Computed values

[r2SCAN+D4] lutetium fluoride (LuF3) (R-3): formation energy from the elements = -4.2 eV per atom [experiment: LuF3 (orthorhombic, Pnma): formation enthalpy -1680 kJ/mol (298 K)]
[HSEsol] cadmium cyanamide (CdCN2) (R-3m): formation energy from the elements = 0.1 eV per atom
[PBE] LaPd2Zn (Cmcm): formation energy from the elements = -0.7 eV per atom
[r2SCAN] Nb5BC4 (Cmcm): formation energy from the elements = -0.7 eV per atom
[r2SCAN+rVV10] CaAl2As2 (R-3m): formation energy from the elements = -0.8 eV per atom
[r2SCAN+rVV10] ThMnCN (Pnma): formation energy from the elements = -0.8 eV per atom
[r2SCAN] MgAuAl (P-62m): formation energy from the elements = -0.5 eV per atom
[r2SCAN+U] h-FeScO3: formation energy from the elements = -2.8 eV per atom